r2SCAN+U shifted to the HSE06 gap gives Mg3VO4 in Cmmm a long-wavelength index of refraction of 1.84, an optical permittivity ε<sub>opt</sub> of 3.37, a n at 589 nm of 1.87, a double refraction at long wavelengths of 0.057, an optical birefringence at 589 nm of 0.070 and an Abbe no. of 42.